Simulation summary

reaction Ru(PhEt)* + O* → Ru* + cyclo[C(CH2CH3)(O)CHCHCHCHCH]* on Ru(0001), PhEt: ethylbenzene / harmonic transition-state theory on RPBE//rev-vdW-DF2 (remark: only an estimate, as no saddle converged) / log₁₀(k_1/s⁻¹), forward step, per site with θ = 1 for each adsorbed reactant, T = 200 °C -16.3 / log₁₀(k_1/s⁻¹), forward step, per site with θ = 1 for each adsorbed reactant, T = 300 °C -11.5 / log₁₀(k_1/s⁻¹), forward step, per site with θ = 1 for each adsorbed reactant, T = 400 °C -8.2 / base-10 logarithm of the per-site reverse rate constant in s⁻¹ at 300 °C and unit coverages 2.9
dissociation of adsorbed CH3N(CH2)NH2 into adsorbed CH2N(CH2)NH2 and H on Cu(111) / harmonic transition-state theory on optB88-vdW//rev-vdW-DF2 (remark: the same calculation in rev-vdW-DF2 missed its lab check on barriers) / 200 °C forward rate constant, log10(k/s⁻¹) 5.4 / 300 °C forward rate constant, log10(k/s⁻¹) 7.0 / 400 °C forward rate constant, log10(k/s⁻¹) 8.2 / base-10 logarithm of the per-site reverse rate constant in s⁻¹ at 300 °C and unit coverages 10.5
dissociation of adsorbed CHNH into adsorbed CNH and H on Ir(111) / harmonic transition-state theory on r2SCAN+rVV10//rev-vdW-DF2 (remark: the same calculation in rev-vdW-DF2 missed its lab check on barriers) / 200 °C forward rate constant, log10(k/s⁻¹) 5.2 / 300 °C forward rate constant, log10(k/s⁻¹) 6.6 / 400 °C forward rate constant, log10(k/s⁻¹) 7.5 / base-10 logarithm of the per-site reverse rate constant in s⁻¹ at 300 °C and unit coverages 4.1
surface reaction Mo(NH2)I2(ads) → Mo(NH2)I(ads) + I(ads) on the Mo/N-terminated (001) plane of β-Mo2N / harmonic transition-state theory on optB88-vdW//rev-vdW-DF2 (remark: the same calculation in rev-vdW-DF2 missed its lab check on barriers; the program warned about an electronic state) / 200 °C forward rate constant, log10(k/s⁻¹) 10.5 / 300 °C forward rate constant, log10(k/s⁻¹) 10.9 / 400 °C forward rate constant, log10(k/s⁻¹) 11.1 / base-10 logarithm of the per-site reverse rate constant in s⁻¹ at 300 °C and unit coverages 6.3
CH3C(O)2CHC(CH2)O* + O* → CH3C(O)2CHC(CH)O* + OH* on Mo(110) / harmonic transition-state theory on rev-vdW-DF2 (remark: this method missed its lab check on barriers) / log₁₀(k_1/s⁻¹), forward step, per site with θ = 1 for each adsorbed reactant, T = 200 °C -2.1 / log₁₀(k_1/s⁻¹), forward step, per site with θ = 1 for each adsorbed reactant, T = 300 °C 0.5 / log₁₀(k_1/s⁻¹), forward step, per site with θ = 1 for each adsorbed reactant, T = 400 °C 2.4 / base-10 logarithm of the per-site reverse rate constant in s⁻¹ at 300 °C and unit coverages 7.5
scission of surface-bound Rh(CO)2 into surface-bound Rh(CO) and CO on Rh(111) / harmonic transition-state theory on optB88-vdW//rev-vdW-DF2 (remark: the same calculation in rev-vdW-DF2 missed its lab check on barriers) / 200 °C forward rate constant, log10(k/s⁻¹) 10.6 / 300 °C forward rate constant, log10(k/s⁻¹) 11.0 / 400 °C forward rate constant, log10(k/s⁻¹) 11.4 / base-10 logarithm of the per-site reverse rate constant in s⁻¹ at 300 °C and unit coverages 11.6
Al(N(CH3)3)* dissociating to Al* + N(CH3)3* on NiAl(110) terminated by both Al and Ni / harmonic transition-state theory on RPBE//rev-vdW-DF2 / 200 °C forward rate constant, log10(k/s⁻¹) 4.6 / 300 °C forward rate constant, log10(k/s⁻¹) 6.2 / 400 °C forward rate constant, log10(k/s⁻¹) 7.4 / base-10 logarithm of the per-site reverse rate constant in s⁻¹ at 300 °C and unit coverages 11.8
the reaction Sc(Me-amd)3* → Sc(Me-amd)2* + Me-amd* on Al/Sc-terminated Al3Sc(111), Me-amd: N,N'-dimethylacetamidinate / harmonic transition-state theory on RPBE//rev-vdW-DF2 (remark: the reactant is unbound in this method, so this means little) / 200 °C forward rate constant, log10(k/s⁻¹) 10.6 / 300 °C forward rate constant, log10(k/s⁻¹) 10.9 / 400 °C forward rate constant, log10(k/s⁻¹) 11.1
reaction Mo((CH3)3CN)(N(CH3)2)2* → Mo((CH3)3CN)(N(CH3)2)* + N(CH3)2* on Si-terminated Mo3Si(110) / harmonic transition-state theory on optB88-vdW//rev-vdW-DF2 (remark: the same calculation in rev-vdW-DF2 missed its lab check on barriers) / 200 °C forward rate constant, log10(k/s⁻¹) 9.5 / 300 °C forward rate constant, log10(k/s⁻¹) 10.1 / 400 °C forward rate constant, log10(k/s⁻¹) 10.6 / base-10 logarithm of the per-site reverse rate constant in s⁻¹ at 300 °C and unit coverages 4.2
fragmentation of the cyclic adsorbate C(CH2CH3)(SiCl2)CHCHCHCH into ethyl-Cp and SiCl2 adspecies on the nickel/silicon-terminated (111) facet of NiSi / harmonic transition-state theory on RPBE//rev-vdW-DF2 (remark: a lower path, on which other bonds change too, may exist; a much lower path may exist) / 200 °C forward rate constant, log10(k/s⁻¹) -3.4 / 300 °C forward rate constant, log10(k/s⁻¹) -0.4 / 400 °C forward rate constant, log10(k/s⁻¹) 1.7 / base-10 logarithm of the per-site reverse rate constant in s⁻¹ at 300 °C and unit coverages -5.8
AlF2I(a) → AlFI(a) + F(a) on the Al-terminated (110) face of Al3Ti / harmonic transition-state theory on RPBE//rev-vdW-DF2 / 200 °C forward rate constant, log10(k/s⁻¹) 7.1 / 300 °C forward rate constant, log10(k/s⁻¹) 8.2 / 400 °C forward rate constant, log10(k/s⁻¹) 8.9 / base-10 logarithm of the per-site reverse rate constant in s⁻¹ at 300 °C and unit coverages 11.5 / log10 of the reactive sticking coefficient at 300 °C 0.0
reaction iPr-dad* → CH3CH(CH3)NCHCH* + CH3CH(CH3)N* on Si-terminated NiSi2(111), iPr-dad: 1,4-diisopropyl-1,4-diazabutadiene / harmonic transition-state theory on RPBE//rev-vdW-DF2 / 200 °C forward rate constant, log10(k/s⁻¹) -4.0 / 300 °C forward rate constant, log10(k/s⁻¹) -1.1 / 400 °C forward rate constant, log10(k/s⁻¹) 0.9 / base-10 logarithm of the per-site reverse rate constant in s⁻¹ at 300 °C and unit coverages 2.0 / log10 of the reactive sticking coefficient at 300 °C -13.2